First-principles data

Ti3Ru2PtFe3Al3 in Imm2
functional: PBEsol
average distance from Pt to its 8 nearest neighbors: 2.600 angstrom